Computed values

non-crystalline InGaZnO<sub>4</sub>, H atom (neighbours Zn at 1.75 Å (which has 4 O); nearest O at 2.52 and 2.56 Å) with the most spin in its sphere at interstitial H (charge 0; as H on metal; nearest metals Zn at 1.8 Å, Zn at 2.3 Å, In at 3.2 Å, Ga at 3.2 Å and In at 3.3 Å) by HSE06 on r2SCAN geometries (remark: a learned potential made the glass; the structure isn't a minimum in HSE06; this form is never the stable one in HSE06) => ¹H isotropic hyperfine coupling constant 1108 MHz, smallest-magnitude principal value of the ¹H hyperfine tensor 1105 MHz, middle eigenvalue of the ¹H hyperfine matrix (ordered by magnitude) 1108 MHz, principal value of A(¹H) with the largest magnitude 1111 MHz